First-principles data

SiO2 on the polar faces of 4H-SiC, Si atom (bonded to 4 C at 1.78 to 1.89 Å; 2.6 Å from the defect's centre; 3.6 Å into the 4H-SiC from the interface at the C face (000-1) of 4H-SiC) at interstitial C (charge 0; spin moment 2 μB; 6.1 Å into the 4H-SiC from the interface at the C face (000-1) of 4H-SiC) in a stack
functional: HSE06
remark: one small model of the interface
intrinsic-atomic-orbital (IAO) charge of Si (ground state): 1.06 e